With RPBE on r2SCAN+rVV10 geometries, we obtain for a wurtzite AlN(0001) film sandwiched between two Pt(111) electrodes under short-circuit boundary conditions (monodomain ferroelectric 10 cation layers thick, fcc Pt constrained to its in-plane lattice, abrupt interfaces) (remark: not checked against measurements; an electrode reconstructed) an internal electric field along the film normal (positive along the polarization) of 0.1 MV/cm.

With PBEsol + Boltzmann transport with a constant mean free path, we obtain for ScNi2 (#227) (r2SCAN-optimized geometry) (remark: the same calculation in r2SCAN missed its lab check) an ordinary Hall coefficient R0 in the weak-field limit at 295 K (negative for electron-like carriers) of 0.784 ×10⁻¹⁰ m³/C.